Simulation summary

compound & case & functional & remark & transition-state energy ETS referenced to the isolated neutral passivated dangling bond and HCl(g) [eV] \\
\hline
dangling bond of Si3≡Si• type near the Si(001)/HfO2 interface & 0.7 Å into the Si from interface 2, the lower (001) face of Si against HfO2, total charge 0, reaction: among the atoms of Si-H + HCl, a step that breaks Si-H, O-H and Hf-Cl and forms Si-Cl, Hf-Cl, Hf-H and H-H & r2SCAN meta-GGA & one path at one site in one model; a more direct path may be much lower; not checked against measurements & 1.14 \\